Calculated properties

| formula | system | functional | remark | net Al growth per cycle (400 °C) [atoms/nm²] | net Cu growth per cycle (400 °C) [atoms/nm²] |
|---|---|---|---|---|---|
| thermal ALD of CuAl2 on Al-terminated θ-CuAl2(001) from [CuCl]3, then AlH3(N(CH3)3) | doses: 10 Pa for 2 s then 100 Pa for 10 s, with 5 s purges | a mean-field microkinetic model on r2SCAN+rVV10//rev-vdW-DF2 (worse than guessing on published processes) | this model missed its lab check; growth may be false or begin too cold, as the functionals may put it too far downhill; growth from the precursor alone may be false; some by-products' volatility is assumed; saturation is unsure, as dense layers rebuild the surface; unlimited, CVD-like growth from an endless supply of gas; the amount may depend on the film's assumed reach; not yet steady | 190 | 64 |